Computed values

Q: What does MACE-MPA-0 (machine-learned potential) give for a neutral missing Al atom (VAl) in In3AlP3As (#160) (32-atom supercell, referenced to the pure elements)?
A: The defect formation enthalpy ΔH_f is 3.32 eV.

Q: What does PBE give for a neutral Mg vacancy in MgZn3O4 (P3m1) (32-atom cell)?
A: The average outward displacement of the defect's nearest neighbors is 0.215 angstrom and the maximum displacement of a host atom from its unrelaxed position is 0.217 angstrom.

Task: estimate the r²SCAN+D4 result for a nanosheet of BiSbTe3 (#160) (number of layers: 2).
Answer: cleavage energy E_cl 0.26 J m-2

Q: What does LDA give for a nanosheet of MnBi2S2Te2 (#160) (1-layer-thick film)?
A: The cleavage energy E_cl is 0.36 J m-2.

Task: estimate the PBE+D3(BJ) result for In2GaAlO6 (#8) (remark: doubtful: it includes the strain energy of another functional's geometry).
Answer: ΔH_f -1.91 eV/atom

Task: estimate the SCAN result for a nanosheet of Sb4Se3S3.
Answer: EA 4.35 eV

Q: What does r²SCAN+rVV10 give for the (100) surface of TiNiGe2 (Pmn21) (7.7 Å film)?
A: The theoretical energy gap is 0.00 eV.

Task: estimate the rev-vdW-DF2 result for a sheet of beta-MgCl2 (P-3m1) (3 layers).
Answer: hole effective mass m_h* harmonically averaged over directions 5.150 m0